First-principles data

| Formula | Symmetry | Method | Remark | ΔE<sub>f</sub> [eV atom⁻¹] |
|---|---|---|---|---|
| La6AlInN2 | Fm-3m | rSCAN | doubtful: it includes the strain energy of another functional's geometry | -0.98 |